Within r²SCAN+rVV10, BaPdAs in P-6m2 is found to have a G-modulus of 27.5 GPa, a Young modulus of 72.9 GPa, a Poisson ratio of 0.32, a density of 6.84 g/cm³, an inverse volume compressibility of 66.6 GPa and a universal anisotropic index of 0.29.
Within r2SCAN, Sc4Pd3Ge in R-3m is found to have a formation energy from the elements of -0.88 eV per atom.
Within r2SCAN, Co2Sb3Te in Pm is found to have a calculated VBM–CBM gap of 0.00 eV.
BeSb2O6 in P42/mnm was studied in r2SCAN, where its ab-plane hole mass equals 1.2 m_e and its m*_h,∥c equals 1.9 m_e.
Rb3MnCl5 in I4/mcm was studied in r²SCAN+U+rVV10, where its total magnetic moment per atom equals 0.00 Bohr magnetons per atom.
Within r2SCAN, MgGeIrO6 in P-31c is found to have a K_0 of 142 GPa.
HoPdSn in Pnma was studied in r2SCAN, where its avg. Im ε_inter for λ from 800 to 2500 nm equals 19.
Within r2SCAN, Sr2Ru2Ge2N in C2/m is found to have a calculated VBM–CBM gap of 0.00 eV.
Sr7Os4O19 in C2/m was studied in r2SCAN, where its electronic density of states at the Fermi level N(E_F) equals 0.28 per eV per atom.
Within r²SCAN+rVV10, La2S3 in R-3c is found to have an electron effective mass of 1.60 m_e.
Within r2SCAN, La5Mg in P4/mmm is found to have a La–Mg nearest-neighbor distance of 3.47 Å and a nearest-neighbour spacing d(La–La) of 3.77 Å.
Within r²SCAN+rVV10, ThSbTe in P4/nmm is found to have an avg. Bader vol. (Th) of 23.6 Å^3, an avg. Bader vol. (Sb) of 29.2 Å^3 and an avg. Bader vol. (Te) of 36.6 Å^3.